Simulation summary

formula, symmetry, system, method, remark, result
triclinic Cu2F8SbSr, No. 2, -, SevenNet-l3i5 (machine-learned potential), -, volume 14.6 Å³ per atom
tetragonal NiTi7, No. 139, -, MACE-MPA-0 (machine-learned potential), without LO-TO splitting, highest zone-center phonon frequency 229 cm⁻¹
orthorhombic NbPt2, No. 71, -, vdW-DF2, -, transverse speed of sound in a polycrystal 2.254 km/s; elastic Debye temperature 289.4 K
rhombohedral CdCrF6, No. 148, -, DFT-PBEsol, -, largest spin moment on one atom 1.696 μB
cubic Co4InU, No. 216, -, optB86b-vdW+SOC, -, "density of states within about 0.2 eV of the Fermi level 1.342 states/eV per atom; largest spin moment on one atom 0.449 μB; largest orbital moment on one atom, in size 0.299 μB"
triclinic rubrene (C42H28), -, -, DFT (LDA), doubtful, hole mass (harmonic mean over directions) 2.779 m_e
SiGeC2, P3m1, -, hybrid DFT (HSE06), -, theoretical smallest direct gap 4.288 eV; hole mass (harmonic mean over directions) 0.549 m_e
monoclinic Hf2S5SeTi, No. 8, -, rev-vdW-DF2, -, volume 21.4 Å³ per atom
monoclinic Ta2Te3, No. 12, -1.5% uniaxial strain parallel to [010], v2-sregTM, -, theoretical band gap 0.00 eV
orthorhombic Cd7HgSeTe7, No. 25, -, DFT-PBEsol, -, theoretical band gap 0.25 eV
hexagonal MnU2, No. 191, -, MS1, doubtful, volume 16.0 Å³ per atom
cubic CsH3Sr, No. 221, -1% uniaxial strain parallel to [001], DFT (r2SCAN), -, "energy relative to the unstrained cell 0.506 meV/atom; uniaxial stress, positive in tension -0.470 GPa"
monoclinic silver metavanadate, No. 12, -, DFT-PBEsol, doubtful: two programs disagree under PBEsol, reflectance at 589 nm 28.88 %; refractive index at 589 nm 3.228; extinction coefficient at 193 nm 1.296
Y3Co3Sn, Cmcm, -, MACE-MPA-0 (machine-learned potential), -, shear modulus (Hill average) 35.54 GPa; Young's modulus (Hill average) 92.83 GPa; Poisson's ratio (Hill average) 0.306; longitudinal speed of sound in a polycrystal 4.382 km/s; transverse speed of sound in a polycrystal 2.317 km/s; elastic Debye temperature 283.4 K
monoclinic AuGaOS, No. 14, -, DFT (r2SCAN), -, mean distance from the Au site to its 6 nearest neighbours 2.772 Å
WMoRuNi, Pmm2, -, DFT-PBEsol, -, density of states within about 0.2 eV of the Fermi level 0.943 states/eV per atom; mean Fermi velocity 3.488 10⁵ m/s